r2SCANh gives tetragonal Li2Ta2OSF8 [P4/n] a total magnetic moment per atom of 0.00 μB/atom.
DFT (r2SCAN) predicts that orthorhombic LiCu2Mn6Te9 [Pmmn] has a total magnetic moment per atom of 0.00 μB/atom.
hybrid DFT (HSE06) predicts that trigonal YSi3O2 [P-3m1] has a computed band gap of 1.28 eV.
DFT (PBEsol) gives a (0 1 1)-oriented surface of orthorhombic ScHfB4 [Immm] a surface energy per unit area of 3.06 J/m².
DFT (PBEsol) predicts that a (20-21)-oriented surface of trigonal TiNiSb2 [P-3m1] (no spin) has a work function φ of 4.75 eV.
hybrid DFT (HSE06) gives AgCuSc2Te4 [P3m1] a total magnetic moment per atom of 0.00 μB/atom.
r2SCAN+rVV10 gives triclinic KNaV2Mo2O12 [P1] a total magnetic moment per atom of 0.00 μB/atom.
r2SCAN+rVV10 predicts that rhombohedral AgBiSe2 [R-3m] has a total magnetic moment per atom of 0.00 μB/atom.
DFT (r2SCAN) predicts that SrAg6Al4Ge2O12 [C2/m] has a ρ of 6.30 g cm⁻³, a signed distance to the hull of all other phases (positive above) of 30 meV per atom, a cohesive energy (E_coh) of 5.07 eV per atom and a density of states at the Fermi energy of 0.03 per eV per atom.
r2SCAN, quasi-harmonic to first order predicts that monoclinic Ca2Fe2N3 [C2/m] has a r²SCAN orientation-averaged coefficient of linear thermal expansion at 300 K of 10.2 ×10⁻⁶ K⁻¹, an average linear thermal expansion coefficient from 300 to 1000 K calculated with r2SCAN of 11.7 ×10⁻⁶ K⁻¹, an average Grüneisen parameter at 300 K (r2SCAN) of 1.34 and an α_V B_T (300 K, r²SCAN) of 3.39 MPa/K.
HSE06+D3 predicts that rhombohedral HgZnSeS [R3m] has a cell volume per atom of 23.5 Å³/atom.
anisotropic Eliashberg theory in r2SCAN gives tetragonal Zr2Nb5In [P4/mmm] an anisotropic Eliashberg T_c (r2SCAN) of 12.2 K.
r2SCAN+rVV10 gives tetragonal LiIn2GaAs2Se2 [P-4m2] a modulus of rigidity of 23 GPa and a Young's modulus E of 59 GPa.
r2SCAN+rVV10 gives tetragonal AgCuZnGaS4 [I-4] an E_f of -0.58 eV per atom.
DFT (r2SCAN) predicts that AlGe2 [Pmma] has a modulus of rigidity of 46 GPa and a Young's modulus E of 114 GPa.
DFT (r2SCAN) predicts that tetragonal NaLi2Ca3Mg3SbAs2Te3 [P4/nmm] has a ρ of 3.71 g cm⁻³, a signed distance to the hull of all other phases (positive above) of 34 meV per atom and a cohesive energy (E_coh) of 3.28 eV per atom.